DFT results

formula	method	remark	rate constant k(25 °C) per path for hops along the step's lower edge [s⁻¹]	rate constant k(100 °C) per path for hops along the step's lower edge [s⁻¹]	rate constant k(250 °C) per path for hops along the step's lower edge [s⁻¹]	rate constant k(400 °C) per path for hops along the step's lower edge [s⁻¹]
a single Au adatom at a close-packed step of Ag(100)	transition-state theory on PBEsol with r2SCAN+rVV10's prefactor	the same calculation in r2SCAN+rVV10 missed its lab check on barriers	460000	1e+07	3.4e+08	2.4e+09
single Bi atom adsorbed at an A-type, square-microfaceted step of Pd(111)	transition-state theory on PBEsol	the same calculation in r2SCAN+rVV10 missed its lab check on barriers	180000	4.7e+06	1.9e+08	1.5e+09